DFT results

| Compound | Symmetry | Case | Method | Result |
|---|---|---|---|---|
| ordered Al0.5In0.5 | P-6m2 | - | PBE+D3 | density of states within about 0.2 eV of the Fermi level 0.454 states/eV per atom |
| WTaSe4 | - | atomically thin sheet | DFT-PBEsol | density of states within about 0.2 eV of the Fermi level 0.547 states/eV per atom |
| VZnLa2O6 | P4/mmm | - | rSCAN | density of states within about 0.2 eV of the Fermi level 0.277 states/eV per atom; spin polarisation near the Fermi level 86.63 %; largest spin moment on one atom 1.055 μB |
| SnSeTe | P-6m2 | - | rev-vdW-DF2 | density of states within about 0.2 eV of the Fermi level 0.603 states/eV per atom |
| ordered Hf0.75Ti0.25N | C2/m | - | PW91 | density of states within about 0.2 eV of the Fermi level 0.382 states/eV per atom |
| SnIn4Ag5 | Cm | -1% (010) biaxial strain | DFT-PBEsol | density of states within about 0.2 eV of the Fermi level 0.337 states/eV per atom; mean in-plane stress, positive in tension -0.539 GPa |
| ZnSnN2 | P-6m2 | - | PBE+D3(BJ) | density of states within about 0.2 eV of the Fermi level 0.264 states/eV per atom |
| GaTiP | P-62m | - | DFT (LDA) | density of states within about 0.2 eV of the Fermi level 0.719 states/eV per atom |
| MoTaN2 | P-6m2 | - | DFT-r2SCAN | density of states within about 0.2 eV of the Fermi level 0.466 states/eV per atom; mean Fermi velocity 4.602 10⁵ m/s |
| gamma-titanium monohydride | P4_2/mmc | +3% (001) biaxial strain | DFT-r2SCAN | density of states within about 0.2 eV of the Fermi level 0.528 states/eV per atom; mean Fermi velocity 2.803 10⁵ m/s |
| MoAlN2 | P-3m1 | pressure: 3 GPa | DFT-PBEsol | density of states within about 0.2 eV of the Fermi level 0.274 states/eV per atom; mean Fermi velocity 6.617 10⁵ m/s |
| CdPbPF | P-6m2 | - | LAK | density of states within about 0.2 eV of the Fermi level 0.202 states/eV per atom; mean Fermi velocity 6.663 10⁵ m/s |
| CuCo | P-6m2 | (11-20)-plane biaxial strain: -2.4%, cell clamped out of plane | WC | density of states within about 0.2 eV of the Fermi level 0.927 states/eV per atom; mean Fermi velocity 3.412 10⁵ m/s; spin polarisation near the Fermi level -64.04 %; largest spin moment on one atom 1.572 μB |
| B2 RuTa | Pm-3m | - | LDA+SOC | density of states within about 0.2 eV of the Fermi level 1.581 states/eV per atom; mean Fermi velocity 3.291 10⁵ m/s |
| beta-LiAl | Fd-3m | - | PBE+D3(BJ) | density of states within about 0.2 eV of the Fermi level 0.164 states/eV per atom; mean Fermi velocity 5.532 10⁵ m/s |
| GaAl2As2Bi | P3m1 | - | PBEsol+D3(BJ) | density of states within about 0.2 eV of the Fermi level 0.043 states/eV per atom |